According to r2SCAN-L, Nb₄Ru₅Ir(100) (P1̄) (8.9-Å-thick slab) has a WF of 4.14 eV.
At the hybrid DFT (HSE06) level, a neutral boron interstitial defect (Bᵢ) in Ca₃AuIn₃Ge₂ (P31m) (periodic cell with 27 atoms) shows a DOS near E_F (about ±0.4 eV) of 0.236 states/eV per atom.